First-principles data

Fe2RhCo [Fm-3m], (110) surface, 6.1 Å film by DFT (PBEsol) → electronic density of states near the Fermi level (within about 0.2 eV) 0.777 states/eV per atom, spin polarization near the Fermi level -56.79 %, largest local spin magnetic moment μ_spin 2.996 Bohr magnetons
CoAuInBi (010) [Pmn21], 21.3-Å-thick slab by DFT (PBEsol) → electronic density of states near the Fermi level (within about 0.2 eV) 0.691 states/eV per atom, spin polarization near the Fermi level -5.58 %, largest local spin magnetic moment μ_spin 0.768 Bohr magnetons
orthorhombic PtSi (001) [Pnma], 11.8-Å-thick slab by DFT (PBEsol) → electronic density of states near the Fermi level (within about 0.2 eV) 0.276 states/eV per atom
Mo2VS4Se2 [Cm] by PBE+D3(BJ) → electronic density of states near the Fermi level (within about 0.2 eV) 0.400 states/eV per atom
CoNiSi4 [R-3m] by DFT (PBE) → electronic density of states near the Fermi level (within about 0.2 eV) 0.177 states/eV per atom
Lu2Pd2In (100) [P4/mbm], 7.5-Å-thick slab by SCAN (remark: doubtful) → electronic density of states near the Fermi level (within about 0.2 eV) 0.542 states/eV per atom
Mn3Sn (0001) [P63/mmc], 8.6-Å-thick slab by DFT (PBEsol) → electronic density of states near the Fermi level (within about 0.2 eV) 1.117 states/eV per atom, spin polarization near the Fermi level -11.40 %, largest local spin magnetic moment μ_spin 2.904 Bohr magnetons
Ag, film, in (0001) orientation,, thickness of about 14 Å, with substitution of the outermost Ag by Cu by vdW-DF-C09 → electronic density of states near the Fermi level (within about 0.2 eV) 0.307 states/eV per atom
CoPd3 [Pm-3m] by r2SCAN+rVV10 → electronic density of states near the Fermi level (within about 0.2 eV) 1.547 states/eV per atom, spin polarization near the Fermi level -80.42 %, largest local spin magnetic moment μ_spin 2.269 Bohr magnetons [observed: CoPd3 (phase not stated): ordered moment = 1.92 μB (for Co, neutron diffraction)]
α-CTa2 (11-20), 4.6-Å-thick slab by DFT (PBE) → electronic density of states near the Fermi level (within about 0.2 eV) 0.766 states/eV per atom
Ag4Te3 [R-3m] by r2SCAN meta-GGA → electronic density of states near the Fermi level (within about 0.2 eV) 0.589 states/eV per atom
Ta2NbTe6 [C2/m] by r2SCAN meta-GGA → electronic density of states near the Fermi level (within about 0.2 eV) 0.364 states/eV per atom